Simulation summary

rSCAN gives hexagonal MoRu in P6̄m2, #187 an electronic density of states near the Fermi level (within about 0.2 eV) of 0.842 states/eV per atom and a mean carrier speed at the Fermi energy of 5.277 10⁵ m/s.
PBEsol predicts that TaCd3 in Pm-3m (+1% biaxial strain in the (001) plane, other dimensions held) has an electronic density of states near the Fermi level (within about 0.2 eV) of 0.362 states/eV per atom, a mean carrier speed at the Fermi energy of 5.338 10⁵ m/s, an elastic strain energy of 2.669 meV atom⁻¹ and a half-trace of the in-plane stress tensor (compression negative) of 2.495 GPa.
r2SCAN gives Fe4CoPt3 in I4/mmm (+1.2% biaxial strain in the (001) plane) an electronic density of states near the Fermi level (within about 0.2 eV) of 0.837 states/eV per atom, a spin polarisation in the vicinity of the Fermi level of -68.65 % and a maximum spin magnetic moment on a single atom of 3.203 μB.
PBE gives tetragonal HfCoNiSi₂ in I4̄m2, #119 (+1.5% uniaxial deformation along [001]) an electronic density of states near the Fermi level (within about 0.2 eV) of 0.616 states/eV per atom, a spin polarisation in the vicinity of the Fermi level of 8.93 %, a maximum spin magnetic moment on a single atom of 0.459 μB, an elastic strain energy of 1.835 meV atom⁻¹ and a stress along the uniaxial loading direction (positive for tension) of 2.885 GPa.
PBE+rVV10L predicts that a 2D form of VWS₂Se₂ (fixed NbWS₂Se₂ cell) (remark: doubtful: the average over energy may be far from the value at the Fermi level itself, and can even change the other way) has an electronic density of states near the Fermi level (within about 0.2 eV) of 0.453 states/eV per atom.
revPBE predicts that Cr2PBi in P-6m2 has an electronic density of states near the Fermi level (within about 0.2 eV) of 0.509 states/eV per atom, a mean carrier speed at the Fermi energy of 3.760 10⁵ m/s, a spin polarisation in the vicinity of the Fermi level of 1.10 % and a maximum spin magnetic moment on a single atom of 2.731 μB.
PBEsol gives rock-salt YSb in Fm-3m (on the lattice of YBi) an electronic density of states near the Fermi level (within about 0.2 eV) of 0.147 states/eV per atom, a polycrystalline shear modulus in the Voigt-Reuss-Hill approximation of 33.54 GPa, a Hill-averaged Young's modulus of 82.68 GPa, a C11 of 125.6 GPa, a C12 of 14.52 GPa and a C44 of 23.62 GPa.
BLYP gives tetragonal Th₂Ag in I4/mcm, #140 (remark: doubtful) an electronic density of states near the Fermi level (within about 0.2 eV) of 1.313 states/eV per atom.
PBE predicts that NbMoN2 in P63/mmc (+3% biaxial strain in the (0001) plane, other dimensions held) has an electronic density of states near the Fermi level (within about 0.2 eV) of 0.379 states/eV per atom, an elastic strain energy of 41.69 meV atom⁻¹ and a half-trace of the in-plane stress tensor (compression negative) of 19.79 GPa.
r2SCAN gives monoclinic RhCu₂Al₆ in C2/m, #12 (under an applied pressure of 15 GPa) (remark: doubtful) an electronic density of states near the Fermi level (within about 0.2 eV) of 0.247 states/eV per atom.
PBEsol predicts that monoclinic FeNiB₂ in P2₁/m, #11 (+1.6% uniaxial deformation along [001]) has an electronic density of states near the Fermi level (within about 0.2 eV) of 0.465 states/eV per atom, an elastic strain energy of 1.253 meV atom⁻¹ and a stress along the uniaxial loading direction (positive for tension) of 2.434 GPa.
PBE gives monoclinic Ag₂Cu₃InSn₂ in Pm, #6 (-1% uniaxial deformation along [010]) an electronic density of states near the Fermi level (within about 0.2 eV) of 0.301 states/eV per atom, an elastic strain energy of 0.351 meV atom⁻¹ and a stress along the uniaxial loading direction (positive for tension) of -0.627 GPa.